Simulation summary

r²SCAN+rVV10 run on Cs₃SbTe₄ (I4̄3m) finished: atomic volume = 46.5 Å3/atom
r²SCANh run on BeAl2S4 (Pnma) finished: theoretical min. direct gap = 3.81 eV, mass density = 2.30 g/cm³, ΔE vs. competing phases = 87 meV/atom